r2SCAN ΔSCF on r2SCAN+rVV10 geometries gives a surface Zr atom (bonded to 7 O, and to N of the adsorbate; 1.1 Å below the adsorbate-free surface's top heavy atom) beside the adsorbed product of the step O-H* + O-Hf(C5H5)(NMe2)2* → (O)2Hf(C5H5)(NMe2)* + HNMe2 (earlier: HfCp(NMe2)3 binds at O-H and loses NMe2 as HNMe2) on hydroxylated monoclinic ZrO2(-111) surface (4.5 bridging OH/nm²) (coverage 0.75 per nm²) (remark: its lab check passed, but had no case like this; its calibration, in a metal, may not carry over; the product may have lower forms; less sure for a transition metal in a compound) a Zr 3d5/2 binding energy (referenced to the vacuum level of the adsorbate-free surface, calibrated to one measured line) of 186.35 eV.